sinoite (Si2N2O), Cr_Si center, charge -1, spin 3/2, about C1 symmetry, nucleus: Cr with 1 O at 1.84 Å and 3 N at 1.91 to 1.92 Å, part of the defect and with the most spin by HSE06 (remark: transition-metal guests' couplings missed their lab check; the orbital term is left out, and may be large) => ⁵³Cr A-tensor principal component of smallest magnitude 17.2 MHz, intermediate-magnitude principal value of the ⁵³Cr hyperfine tensor 24.9 MHz, largest-magnitude principal value of the ⁵³Cr hyperfine tensor 30.7 MHz, core-electron part of the ⁵³Cr isotropic HFCC 51.1 MHz